First-principles data

Ca5Ag4Ga in P4/mmm, No. 123 by r2SCAN → rigidity modulus 19.7 GPa, Young's modulus E 50.8 GPa, lateral contraction ratio ν 0.29, density ρ 4.68 g cm⁻³, incompressibility K 40.8 GPa, universal anisotropic index 0.30
Y5Rh2Bi in I4/mcm, No. 140 by r2SCAN → rigidity modulus 18.4 GPa, Young's modulus E 50.2 GPa, lateral contraction ratio ν 0.36, density ρ 6.89 g cm⁻³, incompressibility K 57.8 GPa, universal anisotropic index 0.77
Y8NiGa2 in C2/m, No. 12 by r2SCAN → rigidity modulus 23.1 GPa, Young's modulus E 60.5 GPa, lateral contraction ratio ν 0.31, density ρ 5.17 g cm⁻³, incompressibility K 52.1 GPa, universal anisotropic index 2.0
Mg2CoWO6 in R3, No. 146 by r²SCAN+U → rigidity modulus 69.9 GPa, Young's modulus E 182 GPa, lateral contraction ratio ν 0.30, density ρ 6.07 g cm⁻³, incompressibility K 154 GPa, universal anisotropic index 0.54
HfTiCo2Ir2Zn2 in P-4m2, No. 115 by r2SCAN → rigidity modulus 69.3 GPa, Young's modulus E 185 GPa, lateral contraction ratio ν 0.33, density ρ 12.8 g cm⁻³, incompressibility K 185 GPa, universal anisotropic index 1.8
lithium calcium silicate (Li2CaSiO4) in I-42m, No. 121 by r2SCAN → rigidity modulus 60.4 GPa, Young's modulus E 151 GPa, lateral contraction ratio ν 0.25, density ρ 2.97 g cm⁻³, incompressibility K 97.2 GPa, universal anisotropic index 0.95
Ag2Zn2TeO6 in C2/m, No. 12 by r2SCAN → rigidity modulus 24.7 GPa, Young's modulus E 67.0 GPa, lateral contraction ratio ν 0.35, density ρ 6.18 g cm⁻³, incompressibility K 63.4 GPa, universal anisotropic index 17
Nb11W5 in Pm-3m, No. 221 by r2SCAN → rigidity modulus 40.8 GPa, Young's modulus E 115 GPa, lateral contraction ratio ν 0.41, density ρ 11.7 g cm⁻³, incompressibility K 214 GPa, universal anisotropic index 1.3
K4(CO3)2·3H2O in C2/c, No. 15 by r²SCAN+rVV10 → rigidity modulus 14.2 GPa, Young's modulus E 37.8 GPa, lateral contraction ratio ν 0.33, density ρ 2.28 g cm⁻³, incompressibility K 37.5 GPa, universal anisotropic index 0.81 [experimental value: density = 2.13 g/cm³ (monoclinic)]
MgNi6Al3 in P21/m, No. 11 by r2SCAN → rigidity modulus 65.3 GPa, Young's modulus E 172 GPa, lateral contraction ratio ν 0.32, density ρ 6.45 g cm⁻³, incompressibility K 160 GPa, universal anisotropic index 3.3
La3CoC4 in C2/m, No. 12 by r2SCAN → rigidity modulus 33.9 GPa, Young's modulus E 91.3 GPa, lateral contraction ratio ν 0.35, density ρ 6.39 g cm⁻³, incompressibility K 96.6 GPa, universal anisotropic index 5.5
Ba2V3O9 in P21 by r²SCAN+U → rigidity modulus 30.6 GPa, Young's modulus E 77.3 GPa, lateral contraction ratio ν 0.26, density ρ 4.54 g cm⁻³, incompressibility K 48.4 GPa, universal anisotropic index 1.2
C14H9ClN2O2S in P-1 by r²SCAN+rVV10 → rigidity modulus 5.9 GPa, Young's modulus E 15.4 GPa, lateral contraction ratio ν 0.31, density ρ 1.67 g cm⁻³, incompressibility K 12.6 GPa, universal anisotropic index 3.0
Y2MnHfO6 in P21/c by r²SCAN+U → rigidity modulus 67.2 GPa, Young's modulus E 176 GPa, lateral contraction ratio ν 0.31, density ρ 6.68 g cm⁻³, incompressibility K 141 GPa, universal anisotropic index 0.73
AgSbS3 in R-3, No. 148 by r²SCAN+rVV10 → rigidity modulus 18.5 GPa, Young's modulus E 49.1 GPa, lateral contraction ratio ν 0.32, density ρ 4.95 g cm⁻³, incompressibility K 36.0 GPa, universal anisotropic index 7.5
NiAu2InO6 in C2/c, No. 15 by r²SCAN+U → rigidity modulus 60.2 GPa, Young's modulus E 158 GPa, lateral contraction ratio ν 0.32, density ρ 9.29 g cm⁻³, incompressibility K 124 GPa, universal anisotropic index 3.2